Calculations on a neutral Cu-site vacancy (V_{Cu}) (site 1 of 5) in orthorhombic Cu10ScZr in Pmmm, no. 47 (24-atom supercell, referenced to the pure elements) with r2SCAN yield a defect formation energy of 1.08 eV.
With HSE06, we obtain for a neutral S-site vacancy (V_{S}) (site 2 of 3) in monoclinic K2S5Sn2 in C2/c, no. 15 (36-atom supercell, referenced to the pure elements) a defect formation energy of 1.09 eV.
Calculations on a neutral C-site vacancy (V_{C}) (next to 6 Hf) in rhombohedral C2Hf3N2Zr in R3m, no. 160 (32-atom supercell, referenced to the pure elements) with PBEsol yield a defect formation energy of 1.99 eV.
Calculations on neutral interstitial Li (Li_{i}) in trigonal AsBaO6V in P312, no. 149 (27-atom supercell, referenced to the pure elements) with r2SCAN yield a defect formation energy of -2.47 eV.
Calculations on a neutral Al vacancy (site 1 of 6) in Al6P3As2Sb in Cm (36-atom cell, from the pure elements) with PBEsol yield a defect formation energy of 3.08 eV.
Calculations on a neutral Si-site vacancy (V_{Si}) in beta-potassium silanide in Pnma, no. 62 (40-atom supercell, referenced to the pure elements) with r2SCAN yield a defect formation energy of 1.15 eV.
With SevenNet-l3i5 (machine-learned potential), we obtain for a neutral O-site vacancy (V_{O}) (next to 2 Cd and 4 Mg) in monoclinic CdMgO3Zn in P2/m, no. 10 (24-atom supercell, referenced to the pure elements) a defect formation energy of 4.05 eV.
With HSE06, we obtain for neutral interstitial P (P_{i}) in rhombohedral P3SSe4Y8 in R-3m, no. 166 (32-atom supercell, referenced to the pure elements) (remark: doubtful: it includes the strain energy of another functional's geometry) a defect formation energy of 2.00 eV.
With r2SCAN, we obtain for a neutral As vacancy (site 2 of 3) in In8As7Sb in I-42m (32-atom cell, from the pure elements) a defect formation energy of 2.94 eV.
Calculations on neutral interstitial Sr (Sr_{i}) in trigonal F6NaSrV in P312, no. 149 (27-atom supercell, referenced to the pure elements) with HSE06 (remark: doubtful: it includes the strain energy of another functional's geometry) yield a defect formation energy of -0.83 eV.
With rVV10, we obtain for a neutral Ga-site vacancy (V_{Ga}) (next to 1 In and 3 S) in trigonal Ga3InS2Se2 in P-3m1, no. 164 (48-atom supercell, referenced to the pure elements) a defect formation energy of 2.30 eV.
Calculations on a neutral Co-site vacancy (V_{Co}) in tetragonal As2CoLa in P4/nmm, no. 129 (32-atom supercell, referenced to the pure elements) with MACE-MPA-0 (machine-learned potential) yield a defect formation energy of 0.57 eV.
Calculations on a neutral O-site vacancy (V_{O}) (site 1 of 5) in monoclinic CrO5P in Cc, no. 9 (28-atom supercell, referenced to the pure elements) with r2SCAN+rVV10 (remark: doubtful: it includes the strain energy of another functional's geometry) yield a defect formation energy of 3.11 eV.
Calculations on a neutral Ga-on-Pd antisite defect (Ga_{Pd}) (site 2 of 3) in tetragonal Ba2GaPd4Sb3 in P-4m2, no. 115 (30-atom supercell, referenced to the pure elements) with r2SCAN yield a defect formation energy of 0.50 eV.
Calculations on a neutral Pt-on-Al antisite in ScPt6Al in P4/mmm (32-atom cell, from the pure elements) with PBEsol yield a defect formation energy of 3.48 eV.
With MS-B86bl, we obtain for a neutral W-site vacancy (V_{W}) in tetragonal Ir9NiW2 in P4/mmm, no. 123 (48-atom supercell, referenced to the pure elements) (remark: doubtful: it includes the strain energy of another functional's geometry) a defect formation energy of 3.68 eV.
With r2SCAN+rVV10, we obtain for neutral interstitial H (H_{i}) in monoclinic CaGe3S4 in Pm, no. 6 (32-atom supercell, referenced to the pure elements) (remark: doubtful: it includes the strain energy of another functional's geometry) a defect formation energy of 1.10 eV.
Calculations on a neutral Ni-site vacancy (V_{Ni}) in monoclinic LaNiS3Sc in P21/m, no. 11 (24-atom supercell, referenced to the pure elements) with PET-OMat-S (machine-learned potential) yield a defect formation energy of 0.04 eV.
Calculations on a neutral In-site vacancy (V_{In}) (site 2 of 2) in trigonal Al2GaInN4 in P3m1, no. 156 (48-atom supercell, referenced to the pure elements) with HSE06 (remark: doubtful: it includes the strain energy of another functional's geometry) yield a defect formation energy of 5.77 eV.
With LDA, we obtain for a neutral Sb vacancy in AgCu2SbTe4 in I-42m (40-atom cell, from the pure elements) (remark: doubtful: it includes the strain energy of another functional's geometry) a defect formation energy of 1.86 eV.
With LDA, we obtain for a neutral Zn vacancy (site 1 of 2) in CaAu6Zn6 in C2/m (26-atom cell, from the pure elements) (remark: doubtful: it includes the strain energy of another functional's geometry) a defect formation energy of 1.94 eV.
Calculations on a neutral Ba vacancy in BaTeI in C2/m (30-atom cell, from the pure elements) with SCAN+rVV10 (remark: doubtful: it includes the strain energy of another functional's geometry) yield a defect formation energy of 5.75 eV.
Calculations on a neutral Nb-site vacancy (V_{Nb}) (16-fold site) in hexagonal CoNb in P63/mmc, no. 194 (supercell of 36 atoms, under niobium-rich conditions) with PBEsol yield a defect formation energy of 2.89 eV.
With PBEsol, we obtain for a neutral Mg interstitial in MgIn7 in Fm-3m (32-atom cell, Mg-rich) (remark: doubtful) a defect formation energy of 0.84 eV.